DFT results

| crystal | symmetry | case | functional | result |
|---|---|---|---|---|
| rhombohedral Mg2BiN | R-3m, No. 166 | neutral Mg-on-Bi antisite defect, 28-atom host supercell | r²SCAN | density of states N(E) averaged over approximately EF ± 0.4 eV 0.151 states/eV per atom |
| monoclinic YAgSnTe3 | P21/m, No. 11 | - | LDA | electron effective mass 0.24 m_0 |